hybrid DFT (HSE06) gives KNaZn2P2 in #99 a density of 3.284 g/cm³, a mean distance to the nearest neighbour of 2.707 Å, a lattice constant a of 4.112 Å, a lattice constant c of 7.620 Å and a mean distance from the K site to its 9 nearest neighbours of 3.346 Å.

hybrid DFT (HSE06) gives Li4CuNCl2 in #71 a density of 2.340 g/cm³, a mean distance to the nearest neighbour of 2.078 Å, a lattice constant a of 3.648 Å, a lattice constant b of 5.909 Å, a lattice constant c of 11.60 Å and a mean distance from Cl to its 6 nearest neighbours of 2.546 Å.

DFT-PBEsol predicts that LiMgPtAs in #216 has a density of 8.268 g/cm³, a mean distance to the nearest neighbour of 2.698 Å, a lattice constant a of 6.232 Å and a mean distance from the As site to its 8 nearest neighbours of 2.698 Å.

Experiment gives Ru2Si (Pnma) a density of 9.749 g/cm³ (X-ray). DFT (r2SCAN) gives Ru2Si in #189 a density of 9.525 g/cm³, a mean distance to the nearest neighbour of 2.359 Å, a lattice constant a of 6.047 Å, a lattice constant c of 3.802 Å and a mean distance from the Ru site to its first shell of neighbours of 2.695 Å.

DFT-PBEsol gives Ba10LaEu in I4/mmm a density of 4.300 g/cm³, a mean distance to the nearest neighbour of 4.071 Å, a lattice constant a of 6.620 Å, a lattice constant c of 29.33 Å and a mean distance from the Eu site to its 8 nearest neighbours of 3.951 Å.

DFT (r2SCAN) gives Lu3S4 in C2/m a density of 6.918 g/cm³, a mean distance to the nearest neighbour of 2.648 Å, a lattice constant a of 12.61 Å, a lattice constant b of 3.816 Å, a lattice constant c of 6.649 Å and a β of the conventional cell of 101.4 °.

DFT (r2SCAN) predicts that BeAg2SnSe4 in I-4 has a density of 5.584 g/cm³, a mean distance to the nearest neighbour of 2.387 Å, a lattice constant a of 5.992 Å, a lattice constant c of 10.92 Å and a mean distance from the Be site to its 4 nearest neighbours of 2.244 Å.

DFT (r2SCAN) predicts that MgLiCuZn in #216 has a density of 4.449 g/cm³, a mean distance to the nearest neighbour of 2.688 Å, a lattice constant a of 6.207 Å and a mean distance from the Li site to its 8 nearest neighbours of 2.688 Å.